RPBE//rev-vdW-DF2 gives Zn(C2H5)2(ads) → Zn(C2H5)(ads) + C2H5(ads) on Zn-covered Ru(0001), initial Zn coverage 15.7 atoms nm⁻² (in-plane cell area 1.02 nm²) an energy of the transition state relative to the gas-phase reactant of 0.77 eV.

r²SCAN+rVV10//rev-vdW-DF2 gives the reaction Rh(CH2CHCHCH2)(Cp)* → Rh(CH2CHCHCH)(Cp)* + H* on Rh(111) precovered with 10.2 O per nm² (in-plane cell area 1.57 nm²) (remark: the same calculation in rev-vdW-DF2 missed its lab check on clean surfaces' barriers; any barrier to entering the layer is left out; the slab's lower magnetic state isn't used) an energy of the transition state relative to the gas-phase reactant of -0.49 eV.

RPBE//rev-vdW-DF2 gives the reaction Ir(hfac)(CO)2* → Ir(CF3C(O)CC(CF3)O)(CO)2* + H* on Ir(111) precovered with 23.0 B per nm² (1.61 nm² cell, hfac: hexafluoroacetylacetonate) (remark: the layer has a lower arrangement that the search missed; the surface itself rearranges; the layer rearranges into a higher form than its reference, and a lower one may exist; the search may have missed a lower arrangement of the layer) an energy of the transition state relative to the gas-phase reactant of 1.07 eV and an energy of the transition state less that on the clean surface, both relative to the gas of 0.14 eV.

r²SCAN+rVV10//rev-vdW-DF2 gives Mo(C6H6)2* → Mo(cyclo[CCHCHCHCHCH])(C6H6)* + H* on C6H6-precovered Mo(321) (1.2 C6H6/nm²) (in-plane cell area 1.67 nm²) (remark: the same calculation in rev-vdW-DF2 missed its lab check on clean surfaces' barriers; DFT didn't follow the whole path) an energy of the transition state relative to the gas-phase reactant of -4.72 eV.